Task: estimate the r2SCAN result for K3Mg3Mn2Zn7P9 [Cm].
Answer: modulus of rigidity (G) 35 GPa and E-modulus 86 GPa

Task: estimate the r2SCAN+rVV10 result for triberyllium dinitride [Ia-3].
Answer: E_f -1.26 eV per atom
Experimentally, it has a formation enthalpy of -569 kJ/mol (298 K).

Q: What does r2SCAN give for Co3PdCu4 [P4/mmm]?
A: The calculated density is 9.51 g/cm3, the formation energy with respect to competing phases is 55 meV atom⁻¹, the atomization energy per atom is 4.23 eV per atom and the density of states at the Fermi level is 0.53 per eV per atom.

Task: estimate the r2SCAN result for Hf2Ni9Ge [R3m].
Answer: E_f -0.37 eV per atom

Task: estimate the optB86b-vdW result for AgSbF8 [P-1].
Answer: total magnetic moment per atom 0.00 μ_B/atom

Q: What does r2SCAN give for In3Ge2 [R-3m]?
A: The calculated density is 5.98 g/cm3, the formation energy with respect to competing phases is 156 meV atom⁻¹, the atomization energy per atom is 2.84 eV per atom and the density of states at the Fermi level is 0.36 per eV per atom.

Q: What does r2SCAN give for LaAlZrO5 [C2/c]?
A: The total magnetic moment per atom is 0.00 μ_B/atom.

Task: estimate the r2SCAN+U result for Mn5TaW2O12 [P1] (remark: the magnetic order is undecided).
Answer: maximum atomic magnetic moment μ_max 4.17 μB, magnetisation μ0M 0.10 T and lowest energy among non-FM spin configurations, referenced to FM -39.5 meV per magnetic atom